Crystal	Space group	Method	Remark	E_f [eV per atom]
BiPd	P63/mmc	SCAN	doubtful: it includes the strain energy of another functional's geometry	-0.3
monoclinic Cu9 Lu2 P7 V3	Pm	GGA-PBE	-	-0.5
trigonal Eu1 Sb2 Si1	P3m1	MACE-MPA-0 (machine-learned potential)	-	-0.1
tetragonal Sn1 Te2 Zn1	P4/mmm	DFT-LDA	-	0.1